DFT results

low-cristobalite SiO2(101) carrying 4.9 single silanol (≡Si–OH) sites per nm², etch step (*CH2)(*O)2SiF + HF(g) → (*CH2)(*O)SiF2 + *OH (HF breaking the Si-O back bond; CH2 in place of one of the site's O neighbours), 1.63 nm² cell by transition-state theory on HSE06-D3(BJ)//r2SCAN+rVV10 with a CCSD(T) cluster correction (remark: r2SCAN+rVV10 missed its lab check on barriers) → log₁₀[r(1 Torr, 250 °C)/s⁻¹] for reaction from the gas phase (r per free site) -8.7, log₁₀[r(1 Torr, 600 °C)/s⁻¹] for reaction from the gas phase (r per free site) -4.2, log10 k (k in s⁻¹, reaction from the adsorbed state, 25 °C) -17.5, log10 k (k in s⁻¹, reaction from the adsorbed state, 250 °C) -4.6, log10 k (k in s⁻¹, reaction from the adsorbed state, 600 °C) 2.3
the gas-phase reaction GaCl2(OiPr) → GaCl(OiPr) + Cl by ωB97M(2)//PBE0-D3(BJ) (remark: not checked against measurements) → BDE_298 413.0 kJ/mol